First-principles data

1. Sr2CaPd6PtB2 (R-3m): r²SCAN reflectance (450 nm) 50 %, reflectance (550 nm) 52 %, reflectance (633 nm) 55 %, reflectance (650 nm) 55 %
2. Sc3AgC (scandium silver carbide) (R-3c, no. 167): r²SCAN reflectance (450 nm) 46 %, reflectance (550 nm) 47 %, reflectance (633 nm) 42 %, reflectance (650 nm) 41 %
3. Ti-Mn-Ru compound TiMnRu2 (P4/mmm, no. 123): r²SCAN reflectance (450 nm) 64 %, reflectance (550 nm) 59 %, reflectance (633 nm) 56 %, reflectance (650 nm) 55 %
4. AgHf4N3 (silver hafnium nitride) (R-3m, no. 166): r²SCAN reflectance (450 nm) 66 %, reflectance (550 nm) 61 %, reflectance (633 nm) 67 %, reflectance (650 nm) 67 %
5. V-Ga compound V3Ga (Cmcm, no. 63): r²SCAN reflectance (450 nm) 55 %, reflectance (550 nm) 53 %, reflectance (633 nm) 57 %, reflectance (650 nm) 57 %
6. Ni-In compound NiIn2 (Fm-3m, no. 225): r²SCAN reflectance (450 nm) 68 %, reflectance (550 nm) 49 %, reflectance (633 nm) 48 %, reflectance (650 nm) 50 %
7. YPtGa5 (P4/mmm): r²SCAN reflectance (450 nm) 59 %, reflectance (550 nm) 60 %, reflectance (633 nm) 58 %, reflectance (650 nm) 58 %
8. Ba4Cu3ScO9 (Pm-3n): r²SCAN reflectance (450 nm) 11 %, reflectance (550 nm) 8 %, reflectance (633 nm) 8 %, reflectance (650 nm) 8 %